First-principles data

According to HSE06, orthorhombic KP in P2$_{1}$2$_{1}$2$_{1}$ has a computed minimum direct band gap of 1.82 eV.